First-principles data

With rev-vdW-DF2, we obtain for the step in which adsorbed cyclo[C(CH$_2$CH$_3$)(SiI$_2$)CHCHCHCH] gives up I to the mixed Ni/Si-terminated NiSi(010) surface (axes b < a < c), leaving cyclo[C(CH$_2$CH$_3$)(SiI)CHCHCHCH]* a Si-I distance in the transition state (breaking bond) of 3.87 Å, a magnitude of the transition state's imaginary frequency (rigid slab) of 35 cm-1, a net Bader charge on the adsorbate in the transition state of -1.31 e and a zero-point correction to the forward barrier of -0.01 eV.

Calculations on the band of the Mo-O stretch of O bonded to C and three Mo (mixed with the skeletal bend at Mo bonded to 10 Mo and O; the lower in wavenumber of 2 such; one mode per cell) at the reacting site before the step OMe* → O* + CH3* (earlier: OMe is adsorbed alone) on bare Mo(110) (1.1 nm² cell) with rev-vdW-DF2 (remark: such values missed their lab check in r2SCAN+rVV10) yield a harmonic wavenumber of 317 cm-1.

With PBEsol, we obtain for the solute W on the (111) surface of Rh (Fm-3m) (unreconstructed, with the B step (close-packed, with a triangular microfacet), on the vicinal (332) surface with terraces 12.3 Å wide, one W per 8.0 Å of step, with W as an adatom on the terrace, in an hcp hollow) a height above the unrelaxed terrace of 1.62 Å and a shortest W-Rh distance of 2.29 Å.

Calculations on interstitial Be at the perfect screw dislocation in Si (Fd-3m) (Burgers vector 1/2⟨110⟩, line along ⟨110⟩, core structure: glide set, reconstructed with a double period, one defect per 15.4 Å of line) with r2SCAN yield a distance from Be to its nearest atom (in the bulk, charge +1) of 2.29 Å, a Löwdin charge of Be (in the bulk, charge +1) of 1.52 e and a Hirshfeld moment of Be (in the bulk, charge +1) of 0.21 μB.

Calculations on ClF3 adsorbed on GaN(0001), with NH2 on three in four of the top Ga atoms and NH3 on the rest (coverage 0.95 per nm², reacted: split into F2Cl (unbound) and F (on N), 1 Cl-F bond opened) with r2SCAN+rVV10 (remark: not checked against measurements; the slab has an unscreened polarization field; other products may be lower) yield a reactive adsorption energy from the gas (negative if exothermic) of -2.27 eV.

Calculations on vacancy-assisted Sn migration in NbC (niobium carbide) (Fm-3m) (on C's site, paired with a vacancy of C, rich limits set by the pure elements or spontaneous vacancies, ignoring other compounds) with optB86b-vdW on r2SCAN geometries (remark: the same calculation in r2SCAN missed its lab check; diffusion in real samples may be far faster) yield an activation energy of diffusion with equilibrium vacancies (Nb-rich) of 2.88 eV and an activation energy of diffusion with equilibrium vacancies (C-rich) of 3.00 eV.

With HSE06 on r2SCAN geometries, we obtain for an H atom (neighbours Ga at 1.51 Å (which has 3 O), In at 2.17 Å (6 O); nearest O at 2.13 and 2.40 Å) at an O vacancy with one H 3.3 Å away (charge 0; as H on metal; the missing O was bonded to 3 Ga; the metals nearest to the vacant site are Ga at 1.4 Å, Ga at 1.8 Å, Ga at 2.2 Å, Ga at 3.2 Å and Ga at 3.6 Å) in amorphous In-Ga mixed oxide with a molar In-to-Ga ratio of 1:5 (remark: not checked against measurements; a learned potential made the glass; this form is never the stable one in HSE06) an isotropic ¹H hyperfine coupling of 5.9 MHz, a principal ¹H hyperfine value (smallest in size) of 4.5 MHz, a principal ¹H hyperfine value (middle in size) of 5.1 MHz and a principal ¹H hyperfine value (largest in size) of 8.1 MHz.

Calculations on an O atom (bonded to 2 In and 1 Ga; 3.11 Å from the defect) at an O vacancy holding two H (charge 0; as two H on metals; the missing O was bonded to 4 In; nearest metals In at 2.1 Å, In at 2.2 Å, In at 2.4 Å, In at 2.6 Å and In at 3.8 Å) in amorphous In-Ga-Zn oxide (In:Ga:Zn = 3:1:1) with LAK on r2SCAN geometries (remark: such values missed their lab check; a learned potential made the glass; the structure isn't a minimum in HSE06) yield a quadrupole coupling C_Q of ¹⁷O of 4.01 MHz.

With r2SCAN+rVV10, we obtain for the band of the umbrella of CH3 bonded to N (mixed with the antisymmetric deformation of CH3 bonded to N; one mode per cell) at the reacting site after the step SiMe3(NMe2) → SiMe3* + NMe2* on pristine β-Si$_3$N$_4$(0001) (1.5 nm² cell) (remark: the product may have lower forms) a share of the named motion in the band of 56 %.

Calculations on an O atom (bonded to 2 In and 1 Zn; 2.80 Å from the defect) at interstitial H (charge -1; as H on metal; nearest metals Zn at 1.6 Å, Zn at 1.7 Å, In at 2.8 Å, Zn at 2.8 Å and Zn at 3.3 Å) in amorphous In-Zn mixed oxide with a molar In-to-Zn ratio of 1:2 with r2SCAN (remark: such values missed their lab check; a learned potential made the glass; usually not the lowest form at this charge) yield a quadrupole coupling C_Q of ¹⁷O of 5.28 MHz and a field-gradient asymmetry η of 0.38.

With PBEsol, we obtain for the densely packed, square-faceted A step on the (111) facet of Pt (Fm-3m) (unreconstructed, one layer high, from the vicinal (112) surface with terraces 6.4 Å wide) a lowering of the step energy by relaxation (per period) of 203 meV, a number of missing neighbours per period (within 3.32 Å, beyond the terraces') of 2, a step period of 2.77 Å and a step height of 2.26 Å.

Calculations on atomic Cl adsorbed on Al-terminated Al3Ti(110) precovered with 8.6 C per nm² (1.4 nm² cell) with optB88-vdW//rev-vdW-DF2 (remark: the same calculation in rev-vdW-DF2 missed its lab check on clean surfaces; the surface itself rearranges; the layer rearranges into a lower form than its reference; may include a further rebuilding of the surface) yield an adsorption energy (negative if bound) of -4.55 eV and a change in adsorption energy from the clean surface (positive if weaker) of -0.85 eV.